compound & symmetry & case & method & remark & result \\
\hline
LuPtSi & Pnma & constrained to the HfPtSi lattice & PBEsol & - & density of states within about 0.4 eV of the Fermi level 0.503 states/eV per atom \\
1T-PdS2 & P-3m1 & - & r2SCAN+rVV10 & - & density of states within about 0.4 eV of the Fermi level 0.302 states/eV per atom \\
Sn6STe5 & P-3m1 & on the lattice of Pb6STe5 & r2SCAN+rVV10+SOC & doubtful & density of states within about 0.4 eV of the Fermi level 0.086 states/eV per atom \\
Ba$_{4}$AlGaTe$_{8}$ & Pm & - & LDA & - & density of states within about 0.4 eV of the Fermi level 0.104 states/eV per atom \\
CVMo & P2/m & - & vdW-DF-cx & - & density of states within about 0.4 eV of the Fermi level 0.513 states/eV per atom; energy of mixing from CV2 and CMo2 in the P-3m1 structure -28.12 meV/atom \\
Sr$_{2}$IrPtCN & F222 & - & PBEsol & - & density of states within about 0.4 eV of the Fermi level 0.322 states/eV per atom; shear modulus (Hill average) 49.35 GPa; Young's modulus (Hill average) 128.4 GPa; highest zone-centre vibration of the computed cell 983.5 cm⁻¹; Poisson's ratio (Hill average) 0.301; longitudinal speed of sound in a polycrystal 4.466 km/s \\
La3Y2LuSb3Bi3 & Cm, monoclinic & - & AM05 & - & density of states within about 0.4 eV of the Fermi level 0.191 states/eV per atom \\
Hf2Ti3MoN6 & P-3m1 & - & WC & - & density of states within about 0.4 eV of the Fermi level 0.490 states/eV per atom \\
MoSn$_{3}$S$_{7}$Se & P3m1 & - & r2SCAN+rVV10 & - & density of states within about 0.4 eV of the Fermi level 0.224 states/eV per atom \\
Nb$_{2}$PtNi & Cmmm & - & HSE06 & - & density of states within about 0.4 eV of the Fermi level 0.498 states/eV per atom \\
Nb$_{2}$CrMo$_{3}$ & R$\bar{3}$m & - & LDA & - & density of states within about 0.4 eV of the Fermi level 1.104 states/eV per atom; energy of mixing from NbCr2 and NbMo2 in the Fd-3m structure 19.91 meV/atom \\
V2CrMoPt8 & Fmmm & - & LDA & not the ground state & density of states within about 0.4 eV of the Fermi level 0.790 states/eV per atom; spin polarisation near the Fermi level 9.93 %; largest spin moment on one atom 1.330 μB \\